DFT results

ordered ZnS0.5Se0.5 [P3m1] / HSE06 / computed band gap: 2.43 eV
BeZnSnGeP4 [Ama2] / vdW-DF2 (remark: doubtful: it includes the strain energy of another functional's geometry) / formation energy: -0.17 eV/atom